| Formula | System | Functional | Remark | Result |
|---|---|---|---|---|
| 2×1-reconstructed Si(001), otherwise H-terminated | reaction Ge2H6(g) → GeH3* + GeH3* (dissociative adsorption; GeH3 goes to the Ge atom and GeH3 to the Si atom) at neighbouring atoms of two dimers in one row (bare Si and bare Ge), 2.36 nm² cell | rev-vdW-DF2//r2SCAN+rVV10 | not checked against measurements | pre-reaction adsorption energy, negative when bound -0.72 eV; reaction energy with the separated reactants as the zero of energy, to the product -2.51 eV |
| baddeleyite-type hafnium oxide | strontium on the hafnium site (Sr_Hf) | r2SCAN with HSE06 band edges | a charge may not be stable; the carriers may be the host's own; the host's gap may be too narrow; the carriers probably lie mostly on the host's atoms | transition level ε(2+/0) measured from the VBM 0.19 eV; transition level ε(2+/0) measured down from the CBM 5.49 eV |